First-principles data

Q: What does CHGNet 0.3.0 (machine-learned potential) give for CrB-type ScSi ([010] axis strained uniaxially by -2%) (remark: without LO-TO splitting)?
A: The top zone-centre optical mode is 229 cm^-1.

Task: estimate the MS1 result for Ba5Bi2O2 (space group P4/mmm).
Answer: directionally averaged hole effective mass (harmonic mean) 0.195 mₑ

Task: estimate the EAM (force field) result for TiPd₃Au₂ (space group Cmmm).
Answer: V/N 16 Å³/atom

Task: estimate the r2SCAN result for Ti₄MoWAl₆ (space group C2/m).
Answer: V/N 16 Å³/atom

Q: What does PBEsol+DMFT give for Ru₂Co₂Ni (space group P2/m)?
A: The largest screened d-shell local moment in the paramagnetic phase is 1.079 μ_B, the highest instantaneous on-site magnetic moment of the d electrons is 1.702 μ_B and the m*/m_band is 2.296.

Q: What does HSE06 give for Fe3GaAl2 (space group P4/mmm) (remark: doubtful: it relaxed to a cell whose proportions differ from the given one's by over 8%; without LO-TO splitting)?
A: The top zone-centre optical mode is 325 cm^-1.

Task: estimate the HSE06 result for VPt3 (space group Pm-3m) (+3% uniaxial strain along [001], other dimensions held).
Answer: wavenumber of the lowest-lying optical phonon at the Brillouin zone centre (negative if imaginary) 106.0 cm^-1

Task: estimate the HSE06 result for IrRh3 (space group Pmmm).
Answer: formation energy 0.0 eV per atom

Q: What does MACE-MPA-0 (machine-learned potential) give for Pt₃Se₄S₄ (space group R3)?
A: The formation energy is -0.2 eV per atom.

Q: What does r2SCAN give for InGa3P3As (space group R3m) (on the lattice of InGa3P3Sb)?
A: The average nearest-neighbor distance ⟨dNN⟩ is 2.448 Å and the mean distance d_avg of the 4 nearest atoms from the As site is 2.496 Å.

Task: estimate the HSE06 result for Ta₂Si (space group I4/mcm) ((001) plane strained biaxially by -3%).
Answer: V/N 16 Å³/atom

Task: estimate the HSE06+D3(BJ) result for LuSbI6 (space group C2).
Answer: formation energy -1.3 eV per atom

Task: estimate the PBEsol result for ZrSi₅C₆ (space group R3).
Answer: wavenumber of the lowest-lying optical phonon at the Brillouin zone centre (negative if imaginary) 139.0 cm^-1, mean high-frequency relative permittivity 9.261, long-wavelength refractive index n∞ averaged over polarisation directions 3.043 and linear birefringence (e-ray index minus o-ray index) 0.057

Q: What does PBEsol give for Nb₅Ga (space group P2/m) (remark: doubtful: it relaxed to a cell whose proportions differ from the given one's by over 8%)?
A: The Debye temperature ΘD from the average sound velocity is 331.3 K.

Task: estimate the HSE06 result for Ga₂Al₂BAs₅ (space group R3m).
Answer: calculated minimum direct energy gap 0.782 eV

Q: What does rigid-ion Morse (force field) give for MgGeO3 (space group R32) (on the lattice of MgSiO3)?
A: The wavenumber of the lowest-lying optical phonon at the Brillouin zone centre (negative if imaginary) is 232.5 cm^-1.

Task: estimate the HSE06 result for LaNiPdAs₂ (space group F222).
Answer: N(E) within ~0.4 eV of EF 0.270 states/eV per atom, highest zone-center phonon frequency of the computed cell 230.8 cm^-1 and excess enthalpy over a mechanical mixture of I4/mmm LaNi₂As₂ and I4/mmm LaPd₂As₂ 41.14 meV/atom

Task: estimate the rMS-RPBEl result for MgRhCu₂ (space group P4/mmm).
Answer: N(E) within ~0.4 eV of EF 0.523 states/eV per atom

Q: What does r2SCAN give for Mg₅ZnO₆ (space group P6̄m2) ((112̄0) plane strained biaxially by +1%)?
A: The ΔE vs. the undeformed cell is 1.172 meV/atom and the direction-averaged in-plane stress σip (positive for tension) is 1.954 GPa.

Task: estimate the rVV10 result for AuSe (space group C2/m).
Answer: N(E) within ~0.4 eV of EF 0.161 states/eV per atom

Task: estimate the r2SCAN result for Zr₈LiPdAg₂ (space group I4/mmm) (shear strain of +3% between the [100] and [001] directions).
Answer: wavenumber of the lowest-lying optical phonon at the Brillouin zone centre (negative if imaginary) 20.87 cm^-1

Task: estimate the PET-MAD-S 1.6 (machine-learned potential) result for Ga₆P₃As₂Sb (space group P4̄m2).
Answer: V/N 22 Å³/atom

Q: What does SG4 give for AgAlTe₂ (space group P4̄m2)?
A: The wavenumber of the lowest-lying optical phonon at the Brillouin zone centre (negative if imaginary) is 35.53 cm^-1.

Task: estimate the SCAN result for ZrPtCu₂ (space group P4/mmm).
Answer: N(E) within ~0.2 eV of EF 0.965 states/eV per atom

Task: estimate the LDA result for Cs₂Rb₂OBr₂ (space group I4/mmm) (remark: doubtful: it includes the strain energy of another functional's geometry).
Answer: formation energy -1.7 eV per atom

Q: What does PBEsol give for Zr₂C (space group R3̄m)?
A: The bulk modulus K is 126 GPa.

Q: What does r²SCANh give for CdSiPAs (space group I212121)?
A: The calculated bandgap energy is 2.0 eV.

Q: What does WC give for TaNbAl₄ (space group F4̄3m)?
A: The V/N is 16 Å³/atom.

Q: What does rev-vdW-DF2 give for LaCuAl3 (space group Fmm2)?
A: The N(E) within ~0.4 eV of EF is 0.306 states/eV per atom.

Task: estimate the LDA+SOC result for LiScSTe (space group P3m1).
Answer: electron band mass 1.19 mₑ

Task: estimate the PET-OMat-S (machine-learned potential) result for Sc₃Cu₂Al (space group P4/mmm).
Answer: V/N 18 Å³/atom

Q: What does r2SCAN give for MoAl₄ (space group R3̄m)?
A: The c-axis resistivity–mean free path product is 13.83 10⁻¹⁶ Ω m².